Calculated properties

Within HSE06 hybrid DFT, the Coᵢ defect in tetragonal PbTiO₃ is found to have a distance from the Co atom to its nearest neighbour, O (charge 0) of 2.02 Å and a distance from the Co atom to its nearest neighbour, O (charge -1) of 1.96 Å.